InGaZnO4 (amorphous), Zn atom (neighbours O at 1.91, 1.95, 1.98 and 2.02 Å; H at 1.76 Å; nearest metal Zn at 2.89 Å; 1.76 Å from the defect) at interstitial H (charge 0; as H on metal; nearest metals Zn at 1.8 Å, Zn at 2.4 Å, Ga at 2.4 Å, In at 2.5 Å and In at 2.9 Å); LAK on r²SCAN geometries (remark: a learned potential made the glass; the isotropic part lacks core polarization; this form is never the stable one in HSE06); isotropic ⁶⁷Zn hyperfine coupling -57.4 MHz; principal ⁶⁷Zn hyperfine value (smallest in size) -38.2 MHz; principal ⁶⁷Zn hyperfine value (middle in size) -59.7 MHz; principal ⁶⁷Zn hyperfine value (largest in size) -74.2 MHz